{"formula": "γ-TiH", "sg": "P4_2/mmc, No. 131", "xc": "LDA", "V/N [Å³ per atom]": 9.4}
{"formula": "LuGaO3", "sg": "P6_3/mmc, No. 194", "case": "[0001]–[11-20] shear strain: +2.25%", "xc": "PBE", "average nearest-neighbor distance [Å]": 2.009, "smallest first-neighbour distance of oxygen [Å]": 1.931, "maximum first-shell bond length around oxygen [Å]": 2.010}